HSE06-D3(BJ) on r2SCAN+rVV10 geometries predicts that a bilayer of HfSSe (Se-Hf-S from the bottom) on GaSe sliding from AbbA BcA to AbbA CaB stacking (sites lettered from the bottom, anions in capitals, strained to a common lattice) (remark: not checked against measurements) has a change in the electrostatic potential discontinuity, top-side minus bottom-side vacuum of 71.3 mV and a switchable 2D sheet polarization (half the size of the change in dipole per area normal to the plane) of 0.316 pC/m.

HSE06 ΔSCF on r2SCAN+rVV10 geometries gives a surface C atom (bonded to 3 C, and to Hf of the adsorbate; 0.1 Å above the adsorbate-free surface's top heavy atom) beside the adsorbed product of the step C-H* + Hf(NMe2)4 → C-Hf(NMe2)3* + HNMe2 on diamond(111), with one H on each top C atom (coverage 1.14 per nm²) (remark: its lab check passed, but had no case like this; the product may have lower forms) a BE(C 1s) relative to E_vac of the surface prior to adsorption (single-line experimental calibration) of 287.00 eV and a C 1s binding energy shift relative to the substrate peak of -1.22 eV.

HSE predicts that the (Zr_Si + F_i) complex in low quartz (silica) (charge 0, spin 1/2, about C1 symmetry, nucleus: Si with 4 O at 1.61 Å, 3.32 Å from the atom with the most spin) (remark: the isotropic part lacks core polarization) has a weakest principal silicon-29 hyperfine coupling of 1.39 MHz, a median-magnitude eigenvalue of A(²⁹Si) of 2.37 MHz and a ²⁹Si HF tensor principal value A_ii (largest in magnitude) of 2.48 MHz.

RPBE predicts that Re grain-boundary diffusion in the Σ = 11 (113)[1-10] symmetric tilt GB of FCC Rh (remark: the same calculation in r2SCAN missed its lab check) has an E_m(Re_Rh–V_Rh) along [1-10] of 1.24 eV and an E_m(Re_Rh–V_Rh) along [33-2] of 2.25 eV.

r2SCAN+rVV10 gives a gain peak (mostly the antisymmetric C-H stretch of CH3 bonded to C; the higher in wavenumber of 2 such) in the infrared difference spectrum (after less before, reacting groups only, field normal to the surface, 20 cm-1 line width) of the step Ru(dmbd)(CO)3 → Ru(dmbd)(CO)2* + CO* (dmbd = 2,3-dimethylbutadiene) on bare Mo(110) (1.1 nm² cell) (remark: such values missed their lab check in r2SCAN+rVV10; the product may have lower forms) a harmonic frequency ω of 3081 cm^-1.

r2SCAN+rVV10 gives the band of the umbrella of CH3 bonded to C (mixed with the C-C stretch of CH bonded to two C and Ru; bend of CH bonded to two C and Ru; one mode per cell) at the reacting site after the step Ru(EtCp)2 → C14H17Ru* + H* (Ru(EtCp)2 dissociates at a C-H bond of an ethyl's CH3) on Ir(111) + 1/4 ML O (fcc hollows, 2×2) (1.0 nm² cell) (remark: not checked against measurements; the product may have lower forms) an infrared intensity I_⊥ (per cell, field perpendicular to the surface plane) of 0.1 km/mol.

PBEsol on HSE06 geometries predicts that the (Ta_Zr + O_i) complex in monoclinic zirconia (charge 0, spin 1/2, about C1 symmetry, nucleus: O with 1 O at 2.03 Å and 3 Zr at 2.10 to 2.21 Å, 2.03 Å from the atom with the most spin) (remark: this charge is never the stable one) has an isotropic ¹⁷O HFCC of -33.8 MHz, an anisotropic part b of the ¹⁷O hyperfine interaction (A∥ = a_iso + 2b) of -63.1 MHz, an eQV_zz/h at the ¹⁷O nucleus of -4.03 MHz and a Voronoi spin population of the atom of 0.393 electrons.

harmonic transition-state theory on rev-vdW-DF2 predicts that the formation of Mo(CO)4* and CO* from Mo(CO)5* on the Mo/N-terminated (001) facet of β-phase Mo2N (remark: this method missed its lab check on barriers; only an estimate, as no saddle converged) has a log₁₀ of the forward rate constant k_f (s⁻¹) at 200 °C of 11.7, a log₁₀ of the forward rate constant k_f (s⁻¹) at 300 °C of 11.8 and a log₁₀ of the forward rate constant k_f (s⁻¹) at 400 °C of 11.8.

rev-vdW-DF2 predicts that Ni(PF3)4* ⟶ Ni(PF3)3* + PF3* on Ni/Si-terminated NiSi(111) with an I areal density of 3.9 atoms per nm² (1.54 nm² cell) (remark: this method missed its lab check on clean surfaces' barriers; the clean surface was searched harder than the layer) has a ΔΔE_TS (covered − clean, each vs. gas phase) of 0.15 eV.

harmonic transition-state theory on RPBE//rev-vdW-DF2 predicts that the reaction Hf(CH3O)(MeCp)2(NH)* → Hf(CH3O)(MeCp)2N* + H* on Hf/N-terminated HfN(100) has a log₁₀ of the forward rate constant k_f (s⁻¹) at 200 °C of 3.2, a log₁₀ of the forward rate constant k_f (s⁻¹) at 300 °C of 4.8, a log₁₀ of the forward rate constant k_f (s⁻¹) at 400 °C of 5.9 and a log10 of the reverse rate constant in s⁻¹ at 300 °C, per site at unit coverages of -1.1.

GGA-PBEsol predicts that t-phase HfO2 (P42/nmc) with 6.25% Ca (cation-site basis) and 3.12% compensating O vacancies (O-site basis) (clamped to the polar phase's (001) plane at +2% biaxial strain, in its own lowest orientation, one quasi-random Hf30Ca2O62 cell) (remark: the same calculation in r2SCAN+rVV10 missed its lab check; the tetragonal cell is distorted, and is tetragonal only on average) has a film energy relative to the polar orthorhombic phase (Pca2_1) film of 5.7 meV per formula unit.

PBEsol at r2SCAN's lattice predicts that the (O_i + O_i) complex in beta-gallium oxide [C2/m, #12] (charge 0, at a 3-fold site of O, C1 but nearly Cs symmetry, local vibrational mode: the 2nd highest of 2, mainly a stretch of O-O) (remark: its lab check passed, but had no case like this) has a vibrational wavenumber in the harmonic approximation using a cell with 80 sites and a single k point of 954 cm^-1.